{"formula": "FeIr2Cd3", "sg": "P4/mmm, no. 123", "case": "on the lattice of FeIr2Al3", "xc": "HSE", "density of states within about 0.2 eV of the Fermi level [states/eV per atom]": 0.258, "spin polarisation near the Fermi level [%]": -26.68, "largest spin moment on one atom [μB]": 2.960}
{"formula": "Cr3Bi2", "sg": "R-3m, no. 166", "xc": "r²SCAN+rVV10", "density of states within about 0.2 eV of the Fermi level [states/eV per atom]": 0.662}
{"formula": "ScIrSi3", "sg": "I4mm, no. 107", "case": "on the lattice of YIrSi3", "xc": "GGA-PBEsol", "density of states within about 0.2 eV of the Fermi level [states/eV per atom]": 0.315}
{"formula": "VSiSb", "sg": "P4/nmm, no. 129", "case": "on the lattice of NbSiSb", "xc": "r²SCAN", "density of states within about 0.2 eV of the Fermi level [states/eV per atom]": 0.254, "Drude plasma energy (mean over directions) [eV]": 1.628, "Drude plasma energy (in the basal plane) [eV]": 1.693, "Drude plasma energy (along c) [eV]": 1.490, "resistivity times mean free path, ρλ (mean over directions) [10⁻¹⁶ Ω m²]": 57.96, "resistivity times mean free path, ρλ (in the basal plane) [10⁻¹⁶ Ω m²]": 52.25}
{"formula": "L10 AuCu", "xc": "HSEsol", "density of states within about 0.2 eV of the Fermi level [states/eV per atom]": 0.203, "mean Fermi velocity [10⁵ m/s]": 12.16}
{"formula": "LaNiZnAl", "sg": "R3m, no. 160", "xc": "HSE", "density of states within about 0.2 eV of the Fermi level [states/eV per atom]": 0.592, "mean Fermi velocity [10⁵ m/s]": 3.760}
{"formula": "NiLi7", "sg": "Fm-3m, no. 225", "xc": "LDA", "density of states within about 0.2 eV of the Fermi level [states/eV per atom]": 0.426}
{"formula": "In2CO", "sg": "R-3m, no. 166", "xc": "GGA-PBEsol", "density of states within about 0.2 eV of the Fermi level [states/eV per atom]": 0.139, "shear modulus (Hill average) [GPa]": 42.92, "Young's modulus (Hill average) [GPa]": 116.1, "elastic constant C11 [GPa]": 202.4, "elastic constant C12 [GPa]": 106.2, "elastic constant C13 [GPa]": 79.62}
{"formula": "Ni2CuSn", "sg": "I4/mmm, no. 139", "xc": "GGA-PBEsol", "density of states within about 0.2 eV of the Fermi level [states/eV per atom]": 0.572, "mean Fermi velocity [10⁵ m/s]": 5.195, "shear modulus (Hill average) [GPa]": 52.97, "Young's modulus (Hill average) [GPa]": 144.2, "elastic constant C11 [GPa]": 236.7, "elastic constant C12 [GPa]": 117.7}
{"formula": "Zr2AgGa", "sg": "P4/mmm, no. 123", "xc": "GGA-PBEsol", "density of states within about 0.2 eV of the Fermi level [states/eV per atom]": 0.848, "mean Fermi velocity [10⁵ m/s]": 3.902, "shear modulus (Hill average) [GPa]": 45.04, "Young's modulus (Hill average) [GPa]": 119.9, "elastic constant C11 [GPa]": 147.7, "elastic constant C12 [GPa]": 98.24}
{"formula": "D03 Cu3Al", "case": "-1% uniaxial strain along [001]", "xc": "LDA", "density of states within about 0.2 eV of the Fermi level [states/eV per atom]": 0.255, "mean Fermi velocity [10⁵ m/s]": 12.19}
{"formula": "Ta2ZrTiN4", "sg": "P3m1", "xc": "WC", "density of states within about 0.2 eV of the Fermi level [states/eV per atom]": 0.360}
{"formula": "1T-NbTe2", "xc": "BEEF-vdW", "density of states within about 0.2 eV of the Fermi level [states/eV per atom]": 0.675, "mean Fermi velocity [10⁵ m/s]": 4.280}
{"formula": "HfNb", "sg": "Cmmm, no. 65", "xc": "r²SCAN", "density of states within about 0.2 eV of the Fermi level [states/eV per atom]": 1.543, "mean Fermi velocity [10⁵ m/s]": 4.246}
{"formula": "LaTaGe", "sg": "P4/nmm, no. 129", "xc": "r²SCAN+SOC", "density of states within about 0.2 eV of the Fermi level [states/eV per atom]": 0.660}
{"formula": "HfReB2", "sg": "Amm2", "xc": "rev-vdW-DF2", "density of states within about 0.2 eV of the Fermi level [states/eV per atom]": 0.433, "mean Fermi velocity [10⁵ m/s]": 4.318}
{"formula": "Ir2CuAl", "sg": "P4mm", "xc": "LDA", "density of states within about 0.2 eV of the Fermi level [states/eV per atom]": 0.729, "mean Fermi velocity [10⁵ m/s]": 3.686}
{"formula": "Lu2AuZn", "sg": "Pm", "case": "on the lattice of Y2AuZn", "xc": "r²SCAN", "density of states within about 0.2 eV of the Fermi level [states/eV per atom]": 0.599, "mean Fermi velocity [10⁵ m/s]": 4.067, "Drude plasma energy (mean over directions) [eV]": 3.777, "resistivity times mean free path, ρλ (mean over directions) [10⁻¹⁶ Ω m²]": 16.83}
{"formula": "Li2CdF6", "sg": "Fm-3m, no. 225", "xc": "MGGAC", "remark": "doubtful: a missing or small moment may come from starting with too little spin, or none", "density of states within about 0.2 eV of the Fermi level [states/eV per atom]": 0.716}
{"formula": "SrGa6", "sg": "P4/mmm, no. 123", "xc": "r²SCAN", "density of states within about 0.2 eV of the Fermi level [states/eV per atom]": 0.315}
{"formula": "Zr2TiCu", "sg": "P4/mmm, no. 123", "case": "+1% biaxial strain in the (100) plane", "xc": "AM05", "density of states within about 0.2 eV of the Fermi level [states/eV per atom]": 0.832, "mean Fermi velocity [10⁵ m/s]": 2.832}
{"formula": "ScZrN2", "sg": "P4/mmm, no. 123", "case": "-1.5% uniaxial strain along [110]", "xc": "HSE", "density of states within about 0.2 eV of the Fermi level [states/eV per atom]": 0.182, "mean Fermi velocity [10⁵ m/s]": 10.58, "energy relative to the unstrained cell [meV/atom]": 4.042, "uniaxial stress, positive in tension [GPa]": -7.880}
{"formula": "Ti4C", "sg": "I4_1/amd, no. 141", "case": "on the lattice of V4C", "xc": "GGA-PBEsol", "density of states within about 0.2 eV of the Fermi level [states/eV per atom]": 0.937}
{"formula": "ScPt2Sn", "sg": "P63/mmc", "xc": "r²SCAN", "density of states within about 0.2 eV of the Fermi level [states/eV per atom]": 0.394}
{"formula": "TiGaSb", "sg": "P4/nmm", "xc": "GGA-PBEsol", "density of states within about 0.2 eV of the Fermi level [states/eV per atom]": 0.845, "shear modulus (Hill average) [GPa]": 54.07, "Young's modulus (Hill average) [GPa]": 137.3, "elastic constant C11 [GPa]": 156.6, "elastic constant C12 [GPa]": 84.24, "elastic constant C13 [GPa]": 65.86}
{"formula": "Pd5AgS", "sg": "P4/mmm", "xc": "optB88-vdW", "remark": "doubtful", "density of states within about 0.2 eV of the Fermi level [states/eV per atom]": 0.582}
{"formula": "HfSb2", "sg": "P4/nmm, no. 129", "case": "+2.25% shear strain between [110] and [001]", "xc": "r²SCAN", "density of states within about 0.2 eV of the Fermi level [states/eV per atom]": 0.341, "energy relative to the unstrained cell [meV/atom]": 0.969, "shear stress [GPa]": 0.540}
{"formula": "ScPd2Mg2", "sg": "P-3m1", "xc": "r²SCAN", "density of states within about 0.2 eV of the Fermi level [states/eV per atom]": 0.536, "Drude plasma energy (mean over directions) [eV]": 5.095, "Drude plasma energy (in the basal plane) [eV]": 5.030, "Drude plasma energy (along c) [eV]": 5.223, "resistivity times mean free path, ρλ (mean over directions) [10⁻¹⁶ Ω m²]": 12.40, "resistivity times mean free path, ρλ (in the basal plane) [10⁻¹⁶ Ω m²]": 13.00}
{"formula": "In4N3Sb", "sg": "R3m, no. 160", "xc": "TASK", "density of states within about 0.2 eV of the Fermi level [states/eV per atom]": 0.145}
{"formula": "beta′-TiCu4", "xc": "HSEsol", "density of states within about 0.2 eV of the Fermi level [states/eV per atom]": 0.349}
{"formula": "TaNb2", "sg": "Cmcm, no. 63", "xc": "r²SCAN", "density of states within about 0.2 eV of the Fermi level [states/eV per atom]": 1.419}
{"formula": "NiPd2Zn", "sg": "Fm-3m", "case": "on the lattice of NiAu2Zn", "xc": "LAK", "density of states within about 0.2 eV of the Fermi level [states/eV per atom]": 0.948, "mean Fermi velocity [10⁵ m/s]": 2.164, "spin polarisation near the Fermi level [%]": -80.33, "largest spin moment on one atom [μB]": 1.013}